First-principles data

Ca4GaSb [R-3m, rhombohedral] by LDA → ΔE_f -0.62 eV per atom
RuCoSi4 [R-3m, rhombohedral] by SCAN (remark: doubtful: it includes the strain energy of another functional's geometry) → ΔE_f -0.34 eV per atom